DFT results

α-GaN, complex of a vacancy on the gallium sublattice and sulfur replacing nitrogen, charge +1, spin 3/2, about C3v symmetry, nucleus: Ga with 4 N at 1.93 to 1.94 Å, 1.93 Å from the atom with the most spin, mean of 6 alike
functional: DD-PBE0 on HSE06 geometries
remark: the ground state is unsure; the isotropic part lacks core polarization
isotropic ⁶⁹Ga hyperfine coupling a: -33.7 MHz
axial ⁶⁹Ga hyperfine coupling b (A∥ = a + 2b): 0.31 MHz